When an unsupported 8-cation-layer Hf₀.₅Zr₀.₅O₂ (110) slab cleaved from the monoclinic P21/c phase (ordering: alternating Hf/Zr planes, biaxial strain: +1.5%, adsorbates: none) is calculated with r2SCAN+rVV10 (remark: not checked against measurements), the mean cation Bader charge in cation layer 7 (counted from the face with the higher vacuum level) is 2.65 e and the mean cation Bader charge in cation layer 8 (counted from the face with the higher vacuum level) is 2.59 e.
We ran r2SCAN+rVV10 on a free-standing (011) film of 8 cation layers cut from polar orthorhombic (Pca21) ZrO2 (polar axis c, with 3 NH3 taken up on each face per 38 Å² cell) (remark: not checked against measurements; it may have no barrier to the lower form; only metastable) and found that its mean cation Bader charge in cation layer 7 (counted from the polarization's positive face) is 2.67 e and its mean cation Bader charge in cation layer 8 (counted from the polarization's positive face) is 2.65 e.